SevenNet-0 (machine-learned potential) gives cubic perovskite SrHfO3 a volume of 14.2 Å³ per atom.